B2GP-PLYP-D3(BJ)//ωB97X-D3(BJ) predicts that gaseous Mo(O)Et⁻ (triplet, anion of: ethyloxomolybdenum) (remark: the singlet is spin-contaminated, so the true gap is probably about twice this; a ground state's spin is unsure; spin-contaminated) has a singlet energy relative to the triplet (without ZPE) of 0.25 eV.
RPBE//rev-vdW-DF2 gives oxygen adatom on fluorine-precovered molybdenum (110) (10.7 × 10¹⁴ F atoms/cm²) (in-plane cell area 1.12 nm²) (remark: the same calculation in rev-vdW-DF2 missed its lab check on clean surfaces; the layer has a lower arrangement that the search missed) a formation energy ΔE$_f$ with respect to gaseous H$_2$O and H$_2$ of -1.12 eV and a shift in adsorption energy vs. the clean surface (positive if weaker) of 0.28 eV.
B2GP-PLYP-D3(BJ)//ωB97X-D3(BJ) gives the removal of one iodine atom from an isolated SnClI molecule to leave SnCl (remark: not checked against measurements) a D_0 of 2.77 eV.
r2SCAN meta-GGA predicts that an interstitial iridium atom (Ir$_{i}$) in GaAs (total magnetization (μB): 1 for q = +2, 2 for q = +1) (remark: the spin is unsure) has an offset ΔQ of the potential energy curve minima for charge states +2 and +1 of 1.82 amu^½ Å and a largest single-atom relaxation between charge states +2 and +1 of 0.07 Å.
r2SCAN meta-GGA predicts that Sn$_2$Mo (#180) has a lattice parameter along the a axis of 5.511 Å and a lattice parameter c of 14.251 Å.
DFT (PBEsol) predicts that a single Ru adatom on α-cristobalite SiO2(101) with 4.9 NH2 per nm² (adsorbed without reacting with the surface) (remark: the same calculation in r2SCAN+rVV10 missed its lab check; may include a change of the surface itself; an atom lies within the surface; the surface is metastable, as it has a lower form) has a binding energy relative to the free atom (positive = bound) of 3.12 eV.
harmonic transition-state theory on RPBE//rev-vdW-DF2 predicts that the step in which adsorbed CH$_2$CHC(O)CHCHCHCH and adsorbed O react to give adsorbed CH$_2$CHC(O)CHCHCHC and adsorbed OH on Ni(111) (remark: close to its periodic image, so may depend on the cell's size) has a log10 of the forward rate constant in s⁻¹ at 200 °C, per site at unit coverages of 0.1, a log10 of the forward rate constant in s⁻¹ at 300 °C, per site at unit coverages of 2.5, a log10 of the forward rate constant in s⁻¹ at 400 °C, per site at unit coverages of 4.1 and a log10 of the reverse reaction rate per site in s⁻¹ at unit coverages and 300 °C of 4.0.
ωB97M-V//r2SCAN+rVV10 predicts that Zr(NMe2)4 adsorbed on amorphous HfO2 with 6.7 OH per nm² (coverage 0.84 per nm², reacted: ZrC8H25N4 (with H from the surface, on Hf and O)) (remark: not checked against measurements; one small patch, and a learned potential made the glass; other products may be lower) has a reactive adsorption energy relative to the gas-phase molecule (negative = exothermic) of -3.16 eV.